Simulation summary

r2SCAN meta-GGA predicts that YSi2 in Cmcm has a G of 57 GPa and a Young's modulus (Y) of 140 GPa.
r2SCAN meta-GGA gives AuGe32Si31 in P-43m a volumetric mass density of 4.11 g/cm^3, a formation energy ΔE_cp relative to the most competing phases of 39 meV per atom, a cohesive energy of 4.22 eV atom⁻¹ and a total density of states (TDOS) at E_F of 0.17 per eV per atom.